DFT results

PBEsol gives TiInTlKCl6 (R3, rhombohedral) an energy relative to the composition-weighted average of Tl2InTiCl6 and K2InTiCl6 in their R-3 forms of 0.820 meV/atom, a ν_VRH of 0.386, a polycrystalline longitudinal sound velocity of 2.471 km s⁻¹, a polycrystalline shear wave velocity of 1.065 km s⁻¹ and a Debye temperature Θ_D from the average sound velocity of 117.2 K.